Calculated properties

DFT (r2SCAN) predicts that Y$_{3}$CrSe$_{6}$ (space group #58) has a nearest neighbours (Cr–Se) of 2.48 Å and a nearest neighbours (Y–Se) of 2.84 Å. DFT (r2SCAN) gives HoTm$_{5}$N$_{6}$ (space group #12) a nearest neighbours (Tm–N) of 2.38 Å and a nearest neighbours (Ho–N) of 2.41 Å. r2SCAN+rVV10 gives KLiScBr$_{5}$ (space group #15) a quadrupole coupling size (Li) of 0.031 MHz, a highest NQR line (Li) of 0.016 MHz, a field gradient Vzz (Sc) of 1.50 ×10²¹ V/m², a field gradient's asymmetry (Sc) of 0.37, a quadrupole coupling size (Sc) of 8.00 MHz and a highest NQR line (Sc) of 1.69 MHz. DFT (r2SCAN) predicts that ThRhSn (space group #189) has a field gradient Vzz (Th) of -12.7 ×10²¹ V/m², a field gradient's asymmetry (Th) of 0.22, a quadrupole coupling size (Th) of 952 MHz, a highest NQR line (Th) of 283 MHz, a field gradient Vzz (Sn) of 8.24 ×10²¹ V/m² and a field gradient's asymmetry (Sn) of 0.28. DFT (r2SCAN) gives Tm2MgGe2 (space group P4/mbm) an energy of formation of -0.85 eV per atom. DFT (r2SCAN) predicts that Mg$_{3}$RhAl$_{3}$Ge$_{2}$ (space group #189) has a colour CIELAB (L*) of 78, a colour CIELAB (a*) of 1, a colour CIELAB (b*) of 4 and a colour CIELAB (C*) of 4. DFT (r2SCAN) predicts that Co8NiSi4B2 (space group I-42m) has an elastic constant (C11) of 383 GPa, an elastic constant (C12) of 158 GPa, an elastic constant (C13) of 158 GPa, an elastic constant (C33) of 357 GPa, an elastic constant (C44) of 112 GPa and an elastic constant (C66) of 126 GPa. DFT (r2SCAN) gives V$_{3}$Ni$_{5}$Sb$_{5}$ (space group #5) a mean electron mass of 2.40 electron masses.